According to GGA-PBE, MgH4As2O8 (P-1) has a lattice constant a of 5.535 Å, a lattice constant b of 8.450 Å and a lattice constant c of 9.084 Å.

According to r²SCAN, Al5Sb4As (I-4, No. 82) (remark: doubtful: it includes the strain energy of another functional's geometry) has a formation energy of -0.32 eV per atom.

At the r2SCAN0 level, a substitutional antimony impurity at the sulfur site (site 4 of 4) in WMoS4 (R3m, No. 160) (1 in every 16 substituted) shows a computed gap between filled and empty levels of 0.000 eV.

At the GGA-PBE level, ScAlGa6O12 (P1, No. 1) shows a mean electron effective mass of 0.29 electron masses.